DFT results

DFT (PBEsol) gives the (010) face of InGeTe3 [P21/m] (6.4 Å film) (remark: doubtful) a density of states within about 0.2 eV of the Fermi level of 0.483 states/eV per atom.
r2SCAN meta-GGA gives the (10-11) face of PtAg2 [P-3m1] (4.6 Å film) a density of states within about 0.2 eV of the Fermi level of 0.447 states/eV per atom.
DFT (PBEsol) predicts that a (110) thin film of CaSc4Pd5 (about 9 Å thick (on the ordered crystal's own axes), with Ba for the outermost Ca) has a density of states within about 0.2 eV of the Fermi level of 0.641 states/eV per atom.
DFT (PBEsol) predicts that NbWGe2Si2 [C2/m] has a density of states within about 0.2 eV of the Fermi level of 0.260 states/eV per atom.
N12-SX gives the (010) face of Hf2O [Pnnm] (8.5 Å film) a density of states within about 0.2 eV of the Fermi level of 0.578 states/eV per atom.
LDA (VWN) gives the (001) surface of VNiGe [Pnma] (3.5 Å film) a density of states within about 0.2 eV of the Fermi level of 1.106 states/eV per atom.
DFT (PBEsol) gives the (100) face of Pt3Cu4 [C2/m] (5.2 Å film) a density of states within about 0.2 eV of the Fermi level of 0.812 states/eV per atom.
r2SCAN meta-GGA predicts that a freestanding sheet of TaSnPt2Se8 [Pm] (2 layers) has a density of states within about 0.2 eV of the Fermi level of 0.291 states/eV per atom.
DFT (PBEsol) predicts that the (101) face of YB4 (yttrium tetraboride) [P4/mbm] (3.5 Å film) has a density of states within about 0.2 eV of the Fermi level of 0.370 states/eV per atom.
r2SCAN meta-GGA gives the (10-10) face of ThIrAl [P-62m] (12.3 Å film) a density of states within about 0.2 eV of the Fermi level of 0.682 states/eV per atom.
r2SCAN meta-GGA gives the (11-20) face of Mg6Pd2Zn [P-3m1] (9.2 Å film) (remark: doubtful) a density of states within about 0.2 eV of the Fermi level of 0.355 states/eV per atom.
DFT-LDA predicts that Ni2SnSb [Pmmn] has a density of states within about 0.2 eV of the Fermi level of 0.526 states/eV per atom.
HSE06 hybrid DFT gives the (110) surface of Ti3GaC [C2/m] (8.9 Å film) a density of states within about 0.2 eV of the Fermi level of 0.439 states/eV per atom.
BLYP predicts that VSn [I4/mmm] has a density of states within about 0.2 eV of the Fermi level of 0.794 states/eV per atom and a mean Fermi velocity of 2.928 10⁵ m/s.
BEEF-vdW gives the (100) surface of V3Mo4 [I4/mmm] (4.6 Å film) a density of states within about 0.2 eV of the Fermi level of 1.204 states/eV per atom.
r2SCAN meta-GGA predicts that the (100) surface of Y2Ge5 [Pmmn] (7.8 Å film) (remark: doubtful) has a density of states within about 0.2 eV of the Fermi level of 0.292 states/eV per atom.
r2SCAN meta-GGA gives the (010) face of Sr4Ca3Zn2 [C2/m] (6.3 Å film) a density of states within about 0.2 eV of the Fermi level of 1.054 states/eV per atom.
DFT-LDA predicts that the (001) face of Sr2Pt2Al3 [C2/m] (19.4 Å film) has a density of states within about 0.2 eV of the Fermi level of 0.403 states/eV per atom.
r2SCAN meta-GGA predicts that the (110) face of Hf4MnRh3 [P4/mmm] (4.5 Å film) has a density of states within about 0.2 eV of the Fermi level of 0.759 states/eV per atom, a spin polarisation near the Fermi level of -21.94 % and a largest spin moment on one atom of 3.416 μB.
DFT (PBEsol) gives the (110) surface of La5Ag3 [P4/mmm] (13.3 Å film) a density of states within about 0.2 eV of the Fermi level of 1.229 states/eV per atom.
DFT-LDA predicts that MgZrZn2 [Fm-3m] has a density of states within about 0.2 eV of the Fermi level of 0.327 states/eV per atom and a mean Fermi velocity of 5.355 10⁵ m/s.
HSE06 hybrid DFT gives DyAu2Al2 [P4/nmm] a density of states within about 0.2 eV of the Fermi level of 0.381 states/eV per atom, a spin polarisation near the Fermi level of 6.19 % and a largest spin moment on one atom of 5.089 μB.
r2SCAN meta-GGA predicts that the (10-11) surface of Co4Pd [R-3m] (4.4 Å film) has a density of states within about 0.2 eV of the Fermi level of 0.813 states/eV per atom, a spin polarisation near the Fermi level of -67.35 % and a largest spin moment on one atom of 2.147 μB.
DFT (PBEsol) predicts that CoZnSn [Ama2] has a density of states within about 0.2 eV of the Fermi level of 0.561 states/eV per atom, a shear modulus (Hill average) of 49.27 GPa, a Young's modulus (Hill average) of 127.8 GPa, a Poisson's ratio (Hill average) of 0.297, a longitudinal speed of sound in a polycrystal of 4.572 km/s and a transverse speed of sound in a polycrystal of 2.456 km/s.
HSE06 hybrid DFT predicts that the (0001) face of Sr3IrN3 [P63/m] (13.1 Å film) has a density of states within about 0.2 eV of the Fermi level of 0.637 states/eV per atom.
WC predicts that the (001) face of Y6Ru5Ag [Immm] (21.5 Å film) has a density of states within about 0.2 eV of the Fermi level of 0.723 states/eV per atom.
AM05 gives the (110) face of Co5Pd [P4/mmm] (3.6 Å film) a density of states within about 0.2 eV of the Fermi level of 1.220 states/eV per atom and a largest spin moment on one atom of 1.915 μB.
r2SCAN meta-GGA predicts that BaScAu [P4/nmm] has a density of states within about 0.2 eV of the Fermi level of 1.523 states/eV per atom.
r2SCAN meta-GGA predicts that the (100) face of Ca2Al3 [Fdd2] (7.6 Å film) has a density of states within about 0.2 eV of the Fermi level of 0.626 states/eV per atom.
DFT (PBEsol) predicts that U2O2Te [I4/mmm] (remark: doubtful) has a density of states within about 0.2 eV of the Fermi level of 1.729 states/eV per atom and a spin polarisation near the Fermi level of 94.96 %.
DFT (PBEsol) gives the (10-10) face of FePt5 [P-62m] (4.1 Å film) a density of states within about 0.2 eV of the Fermi level of 1.429 states/eV per atom and a largest spin moment on one atom of 3.270 μB.
DFT (PBEsol) gives the (0001) surface of RhPd3As8 [R-3] (3.5 Å film) a density of states within about 0.2 eV of the Fermi level of 0.423 states/eV per atom.